With r²SCAN, we obtain for LaAuIn2 in No. 139 an imaginary dielectric function ε_2 (interband only) at 0.5 eV of 77, an imaginary dielectric function ε_2 (interband only) at 0.75 eV of 75, an imaginary dielectric function ε_2 (interband only) at 1 eV of 74, an imaginary dielectric function ε_2 (interband only) at 1.25 eV of 48, an imaginary dielectric function ε_2 (interband only) at 1.5 eV of 27 and an imaginary dielectric function ε_2 (interband only) at 2 eV of 13. With r2SCAN+rVV10, we obtain for CaLa2P2 in No. 127 an imaginary dielectric function ε_2 (interband only) at 0.5 eV of 9.0, an imaginary dielectric function ε_2 (interband only) at 0.75 eV of 16, an imaginary dielectric function ε_2 (interband only) at 1 eV of 15, an imaginary dielectric function ε_2 (interband only) at 1.25 eV of 14, an imaginary dielectric function ε_2 (interband only) at 1.5 eV of 7.7 and an imaginary dielectric function ε_2 (interband only) at 2 eV of 8.3. With r²SCAN, we obtain for Pd9AgSb2 in No. 123 an imaginary dielectric function ε_2 (interband only) at 3 eV of 11 and an imaginary dielectric function ε_2 (interband only) at 5 eV of 5.9. With r²SCAN, we obtain for Y3CuAl2 in P4/mmm an imaginary dielectric function ε_2 (interband only) at 3 eV of 13 and an imaginary dielectric function ε_2 (interband only) at 5 eV of 6.3.